DFT results

We ran r²SCAN on amorphous B67Si23La10 oxide (remark: a learned potential made the glass) and found that its static dielectric constant is 5.465. We ran r²SCAN on non-crystalline (Al2O3)0.267(HfO2)0.342(SrO)0.288(Y2O3)0.103 (remark: a learned potential made the glass) and found that its static dielectric constant is 13.798. We ran r²SCAN on amorphous Zn58Ga32Si10 oxide (remark: a learned potential made the glass) and found that its static dielectric constant is 10.625. When non-crystalline (Ta2O5)0.724(ZrO2)0.276 is calculated with r²SCAN (remark: a learned potential made the glass), the static dielectric constant is 18.406. When non-crystalline ZnO–SnO2 (63 mol% ZnO, 37 mol% SnO2) is calculated with r²SCAN (remark: a learned potential made the glass), the static dielectric constant is 14.266. We ran r²SCAN on non-crystalline (HfO2)0.485(SiO2)0.32(SrO)0.165(Al2O3)0.031 (remark: a learned potential made the glass) and found that its static dielectric constant is 11.863. We ran r²SCAN on non-crystalline (Ta2O5)0.566(Nb2O5)0.142(TiO2)0.23(La2O3)0.062 (remark: a learned potential made the glass) and found that its static dielectric constant is 23.099. We ran r²SCAN on amorphous In65Mg14Ge13Zn8 oxide (remark: a learned potential made the glass) and found that its static dielectric constant is 14.434.